r²SCAN+rVV10 with HSE06 band edges gives Pnma LaRhO3(100) on R3c BiFeO3(11-20) a valence band discontinuity ΔE_v (positive if higher in LaRhO3) of 0.63 eV and a conduction band discontinuity ΔE_c (positive if higher in LaRhO3) of -0.60 eV.
r²SCAN+rVV10 with HSE06 band edges gives the monoclinic Al2Ge2O7(11-1)/cubic PbS(110) heterojunction a valence band discontinuity ΔE_v (positive if higher in Al2Ge2O7) of -3.76 eV.
r²SCAN+rVV10 with HSE06 band edges gives the orthorhombic Si2CN4(100)/tetragonal MnF2(110) heterojunction a valence band discontinuity ΔE_v (positive if higher in Si2CN4) of -1.04 eV and a conduction band discontinuity ΔE_c (positive if higher in Si2CN4) of -0.08 eV.
r²SCAN+rVV10 with HSE06 band edges gives P63/m Si3N4(10-10) on P-3m1 MgBe2N2(0001) a valence band discontinuity ΔE_v (positive if higher in Si3N4) of -0.99 eV and a conduction band discontinuity ΔE_c (positive if higher in Si3N4) of -0.63 eV.